Computed values

WMoN2 (space group P-3m1), Hf substituting for W, 1 in 9 by PET-OMat-S (machine-learned potential) -> substitution energy -2.32 eV
CaAu₂Cd (space group Fm3̄m, No. 225), Zn on the Au site (Zn_Au), 1 in 16 by PET-OMat-S (machine-learned potential) -> substitution energy 0.82 eV
SrCd₂PAs (space group P4mm, No. 99), Ga on the Cd site (Ga_Cd), 1 in 12 by r2SCAN+SOC (remark: doubtful: it includes the strain energy of another functional's geometry) -> substitution energy 0.68 eV
LiAl (space group I4₁/amd, No. 141), Au on the Li site (Au_Li), under -0.75% of biaxial strain in the (001) plane, 1 in 16 by rev-vdW-DF2 (remark: doubtful: it includes the strain energy of another functional's geometry) -> substitution energy -0.29 eV
tetragonal Sr₂ZnMoO₆, Ta on the Mo site (Ta_Mo), 1 in 4 by r2SCAN+D3(BJ)-ATM -> substitution energy -1.41 eV
MgAl₂TiO₆ (space group P3̄m1, No. 164), Cu on the Mg site (Cu_Mg), 1 in 4 by GGA-PBEsol -> substitution energy 4.91 eV
InGa₂Al₂As₅ (space group Cm, No. 8), Sn on the As site (Sn_As) (next to 3 Ga and 1 In), 1 in 15 by MS2 (remark: doubtful: it includes the strain energy of another functional's geometry) -> substitution energy 1.45 eV
Ga5PAs4 (space group Cm), Si substituting for As (site 1 of 4), 1 in 20 by PET-OMat-S (machine-learned potential) -> substitution energy 1.02 eV